crystal & space group & case & functional & result \\
\hline
N$_2$OSi$_2$ & - & recoiling O atom, sinoite lattice with c < b < a, 2-fold Si-coordinated site, cell size 200 atoms, temperature 0 K, [-0.18 0.26 1] knock-on, 61° off the vector to a bonded neighbour, N atom 2.5 Å ahead with a lateral offset of 1.3 Å & r2SCAN molecular dynamics & largest single-atom E$_{kin}$ excluding the struck atom, following a recoil of 11.9 eV 1.3 eV; largest single-atom E$_{kin}$ excluding the struck atom, following a recoil of 14.3 eV 1.8 eV; largest single-atom E$_{kin}$ excluding the struck atom, following a recoil of 17.2 eV 1.5 eV; largest single-atom E$_{kin}$ excluding the struck atom, following a recoil of 18.8 eV 1.5 eV; largest single-atom E$_{kin}$ excluding the struck atom, following a recoil of 20.6 eV 2.2 eV \\
BN & F$\bar{4}$3m & recoiling B atom, primary knock-on atom with 4 bonds to N, initial velocity along [-1 1 0.2], 43° from head-on with a bonded neighbor, aimed 0.3 Å wide of the B atom 2.5 Å ahead, 184-atom system at 0 K & r2SCAN molecular dynamics & largest single-atom E$_{kin}$ excluding the struck atom, following a recoil of 74 eV 20.5 eV; largest single-atom E$_{kin}$ excluding the struck atom, following a recoil of 88.7 eV 26.4 eV; largest single-atom E$_{kin}$ excluding the struck atom, following a recoil of 106 eV 32.9 eV; largest single-atom E$_{kin}$ excluding the struck atom, following a recoil of 117 eV 36.7 eV; largest single-atom E$_{kin}$ excluding the struck atom, following a recoil of 128 eV 42.0 eV \\
Sb$_2$Te$_3$ & - & recoiling Sb atom, tetradymite structure, PKA bonded to 6 Te, 140-atom supercell at 0 K, r2SCAN+rVV10 lattice, recoil along [-1 0.39 0.61 0.14], 19° from the nearest bond direction, impact parameter 1.0 Å with the Te atom 2.8 Å ahead & r2SCAN molecular dynamics & largest single-atom E$_{kin}$ excluding the struck atom, following a recoil of 6.91 eV 4.4 eV; largest single-atom E$_{kin}$ excluding the struck atom, following a recoil of 8.29 eV 5.3 eV; largest single-atom E$_{kin}$ excluding the struck atom, following a recoil of 9.95 eV 6.4 eV; largest single-atom E$_{kin}$ excluding the struck atom, following a recoil of 11.9 eV 7.7 eV; largest single-atom E$_{kin}$ excluding the struck atom, following a recoil of 14.3 eV 9.2 eV; largest single-atom E$_{kin}$ excluding the struck atom, following a recoil of 17.2 eV 11.1 eV \\
WSe2 & - & recoiling W atom, 2H polytype, bonded to 6 Se, 150-atom cell at 0 K, at r2SCAN+rVV10's lattice, kicked along [-1 0.52 0.48 0.11], 36° from pointing at a bonded neighbour, on a line that passes 0.9 Å from the W atom 3.2 Å ahead & r2SCAN molecular dynamics & largest single-atom E$_{kin}$ excluding the struck atom, following a recoil of 6.91 eV 1.6 eV; largest single-atom E$_{kin}$ excluding the struck atom, following a recoil of 11.9 eV 2.8 eV; largest single-atom E$_{kin}$ excluding the struck atom, following a recoil of 17.2 eV 4.1 eV; largest single-atom E$_{kin}$ excluding the struck atom, following a recoil of 20.6 eV 4.9 eV; largest single-atom E$_{kin}$ excluding the struck atom, following a recoil of 24.8 eV 6.8 eV; largest single-atom E$_{kin}$ excluding the struck atom, following a recoil of 29.7 eV 9.2 eV \\